Task: estimate the HSE06 ΔSCF on r²SCAN+rVV10 geometries result for a surface Hf atom (bonded to 6 O, and to C and Zn of the adsorbate; 1.6 Å below the adsorbate-free surface's top heavy atom) beside intact adsorbed ZnMe2 on hydroxylated (-111) surface of monoclinic HfO2 with 2.3 terminal and 2.3 bridging OH groups per nm² (adsorbed at a surface density of 0.76 × 10¹⁴ per cm²) (remark: its lab check passed, but had no case like this; less sure for a transition metal in a compound).
Answer: core-level Hf 4f7/2 binding-energy shift (relative to the substrate's own line) 0.20 eV